{"formula": "C12H16O2", "sg": "P21/c", "xc": "r2SCAN+rVV10", "nearest neighbours (C–H) [Å]": 1.09, "nearest neighbours (C–O) [Å]": 1.22}
{"formula": "Hf2TiRh", "sg": "P4/mmm", "xc": "r²SCAN", "nearest neighbours (Hf–Rh) [Å]": 2.84, "nearest neighbours (Hf–Ti) [Å]": 2.93}
{"formula": "ThPa2O6", "sg": "P-3m1", "xc": "r²SCAN", "nearest neighbours (Pa–O) [Å]": 2.33, "nearest neighbours (Th–O) [Å]": 2.40}
{"formula": "Ag2Cd3P10", "sg": "R3m", "xc": "r²SCAN", "nearest neighbours (P–P) [Å]": 2.19, "nearest neighbours (Ag–P) [Å]": 2.47, "nearest neighbours (Cd–P) [Å]": 2.63}
{"formula": "CaAl7", "sg": "Fm-3m", "xc": "r²SCAN", "nearest neighbours (Al–Al) [Å]": 2.93, "nearest neighbours (Ca–Al) [Å]": 2.93}
{"formula": "ordered BaAu2Ge1.5Si0.5", "sg": "P-4m2", "xc": "r²SCAN", "nearest neighbours (Au–Ge) [Å]": 2.61, "nearest neighbours (Au–Si) [Å]": 2.61, "nearest neighbours (Ba–Ge) [Å]": 3.50}
{"formula": "Na4AgTeO6", "sg": "C2/c", "xc": "r²SCAN", "nearest neighbours (Te–O) [Å]": 1.89, "nearest neighbours (Ag–O) [Å]": 2.17, "nearest neighbours (Na–O) [Å]": 2.28}
{"formula": "Sr11LaFe6Mo6O36", "sg": "P1", "xc": "r2SCAN+U", "nearest neighbours (Mo–O) [Å]": 1.88, "nearest neighbours (Fe–O) [Å]": 1.92, "nearest neighbours (La–O) [Å]": 2.46, "nearest neighbours (Sr–O) [Å]": 2.50}
{"formula": "V3Mn2Al", "sg": "P4mm", "xc": "r²SCAN", "nearest neighbours (V–Mn) [Å]": 2.53, "nearest neighbours (Mn–Al) [Å]": 2.63}
{"formula": "C2H6NiO6", "sg": "P21/c", "xc": "r2SCAN+U+rVV10", "nearest neighbours (H–O) [Å]": 0.98, "nearest neighbours (H–C) [Å]": 1.10, "nearest neighbours (C–O) [Å]": 1.26, "nearest neighbours (Ni–O) [Å]": 2.02}
{"formula": "NiMn3O8", "sg": "R-3m", "xc": "r2SCAN+U", "nearest neighbours (Ni–O) [Å]": 1.87, "nearest neighbours (Mn–O) [Å]": 1.90}
{"formula": "Hf3Ru4Al", "sg": "Pmmm", "xc": "r²SCAN", "nearest neighbours (Hf–Ru) [Å]": 2.67, "nearest neighbours (Ru–Al) [Å]": 2.71}
{"formula": "Ba4In5Bi6", "sg": "Cmc21", "xc": "r2SCAN+rVV10", "nearest neighbours (In–Bi) [Å]": 2.96, "nearest neighbours (Ba–Bi) [Å]": 3.54, "nearest neighbours (Ba–In) [Å]": 3.58}
{"formula": "ZrTa2C2", "sg": "Immm", "xc": "r²SCAN", "nearest neighbours (Ta–C) [Å]": 2.17, "nearest neighbours (Zr–C) [Å]": 2.33}
{"formula": "PdPtZn6", "sg": "P4/mmm", "xc": "r²SCAN", "nearest neighbours (Pt–Zn) [Å]": 2.69, "nearest neighbours (Zn–Zn) [Å]": 2.69, "nearest neighbours (Pd–Zn) [Å]": 2.70}
{"formula": "Sr4CaMg", "sg": "C2/c", "xc": "r²SCAN", "nearest neighbours (Mg–Mg) [Å]": 3.54, "nearest neighbours (Sr–Mg) [Å]": 3.60, "nearest neighbours (Sr–Ca) [Å]": 3.95}